Computed values

In24 La1 S48 Sc7 (R3)
functional: r²SCANh
calculated band gap with spin-orbit coupling: 2.39 eV
density: 4.45 g/cm³
energy above competing phases: 52 meV/atom